Computed values

According to DFT-r2SCAN, Nb2BN (Cmcm) has an elastic shear modulus of 187 GPa and a modulus of elasticity in tension of 465 GPa.